First-principles data

DFT-PBE gives Sc3GaO6 (space group R3) a V/N of 11 Å³ per atom. PET-OMat-S (machine-learned potential) predicts that NiCdGe8 (space group C222) has a ΔH_f of 0.1 eV atom⁻¹. PET-MAD-S 1.6 (machine-learned potential) gives Hf3Ti4N7 (space group R-3m) a minimum optical phonon frequency ω_min at the Γ point (imaginary modes negative) of 74.25 cm^-1. HSEsol gives rhombohedral B2AsSb (space group R3m, rhombohedral) a calculated lowest direct bandgap of 2.248 eV.